(110)-oriented Sc3Ru2Au surface [P4/mmm, #123], 9.2 Å slab; HISS; DOS within ~0.2 eV of EF 0.485 states/eV per atom
BeSiP2 [I-42d, #122]; r²SCAN; a-axis length 5.118 angstrom; lattice constant c 10.20 angstrom
RbScGeBr6 [P312], In substituting for Sc, 1 in 6; r²SCAN; computed largest Eg near the Fermi energy 2.767 eV; computed energy of the lowest unoccupied state relative to the highest occupied state 2.767 eV
IrNiO4, (001) slab, ca. 10 Å thick, in the ordered crystal's own setting, outermost O sites occupied by S; HSE06 (remark: doubtful: the cells may be in different spin or electronic states, so their differences needn't come from the stated change); VBM depth below vacuum 6.15 eV
KNaLi2Ti2Cr2Se8 [C2/m, #12]; HSE06; largest local spin magnetic moment μ_spin 3.199 μB
(100)-oriented PtNi2 surface [C2/m, #12], 3.9 Å slab; HSE06; computed band gap 0.00 eV
Ti4Si3Ge [P2/m, #10], As_Si center (site 1 of 3), 8.33% As-doped; HSEsol; DOS within ~0.4 eV of EF 0.375 states/eV per atom
tantalum diboride (TaB2) [P-3m1, #164], Zn_Ta center, 1/18 substitution; r²SCAN+rVV10; DOS within ~0.4 eV of EF 0.293 states/eV per atom
AgMnZrS4 [Imma, #74]; r²SCAN (remark: not the ground state); E_f -1.13 eV/atom
(11-20)-oriented Ni3Si4 surface [R-3m, #166], 9.0 Å slab; OFR2; electron work function 4.82 eV
HfSi3Ge3C7 [Cm, #8]; PBEsol; mean atomic volume 11.7 A^3/atom
SrCa3Zn [Cm], (010) surface, 4.1 Å film; HSE06 (remark: doubtful); DOS within ~0.2 eV of EF 0.797 states/eV per atom
(100)-oriented ZrMoN surface [P4/nmm, #129], 4.8 Å slab; r²SCAN+SOC; DOS within ~0.2 eV of EF 0.933 states/eV per atom
LaY4Al2 [R-3m, #166]; r²SCAN+SOC; DOS within ~0.2 eV of EF 0.820 states/eV per atom
NbIrCo4 [F-43m, #216], neutral Ir_Co center, supercell of 24 atoms; HSE12 (remark: doubtful: the run may have ended in a false, metastable or unconverged electronic or spin state); DOS within ~0.4 eV of EF 0.293 states/eV per atom; spin polarization P close to the Fermi level -17.40 %; M_tot per cell 30.52 μB; largest local spin magnetic moment μ_spin 2.229 μB
Ta3MoVSe10 [R3m, #160], neutral Vac_Se center (site 2 of 10), supercell of 45 atoms; r²SCAN+rVV10; average outward displacement of the defect's nearest neighbors 0.383 angstrom; maximum host-atom displacement 1.525 angstrom
(010)-oriented IrAsTe surface [Pca2_1, #29], 6.2 Å slab; r²SCAN; E_surf 0.83 J/m2
(100)-oriented ZrTa2N surface [P4/nmm, #129], 8.2 Å slab; HSE06; electron work function 3.43 eV
Bi2Sb3GaTe9 [Cm, #8]; N12 (remark: doubtful: it includes the strain energy of another functional's geometry); E_f -0.15 eV/atom
(101)-oriented alpha-tellurium dioxide surface, 4.1 Å slab; PBEsol; mean NN distance 1.912 angstrom; extent of the slab's atomic coordinates along the surface normal 3.231 angstrom; minimum nearest-neighbour distance 1.893 angstrom
Sc2ZrN2 [R-3m, #166]; HSEsol; computed band gap 0.00 eV
(10-10)-oriented La3Pt2In3 surface [P-62m, #189], 20.2 Å slab; PET-OMat-S (machine-learned potential); E_surf 0.95 J/m2
CmCdO2 [P4/mmm, #123]; HSEsol (remark: doubtful); computed band gap 0.00 eV
TiPd14Sn [P4/mmm, #123], neutral V_Pd center (site 1 of 5), supercell of 32 atoms; r²SCAN; DOS within ~0.4 eV of EF 0.958 states/eV per atom